SnIn2MgBa (space group Imm2) by r²SCAN -> maximum ρλ over the transport axes 61.3 ×10⁻¹⁶ Ω m²
Zn5Pd2La (space group Immm) by r²SCAN -> maximum ρλ over the transport axes 19.1 ×10⁻¹⁶ Ω m²
GaZn2La4 (space group R-3m) by r²SCAN -> maximum ρλ over the transport axes 28.4 ×10⁻¹⁶ Ω m²
Mn2TlSe4 (space group P2/m) by r2SCAN+rVV10 -> maximum ρλ over the transport axes 49.5 ×10⁻¹⁶ Ω m², charge-current spin polarization Pj 100 %
MoCoNi2 (space group Cmcm) by r²SCAN -> maximum ρλ over the transport axes 23.8 ×10⁻¹⁶ Ω m²
Sc2CuZn (space group P4/mmm) by r²SCAN -> maximum ρλ over the transport axes 13.2 ×10⁻¹⁶ Ω m²
ZnAu2Hf (space group P63/mmc) by r²SCAN -> maximum ρλ over the transport axes 20.5 ×10⁻¹⁶ Ω m²
BaBiSb (space group P21/m) by r2SCAN+rVV10 -> maximum ρλ over the transport axes 267 ×10⁻¹⁶ Ω m²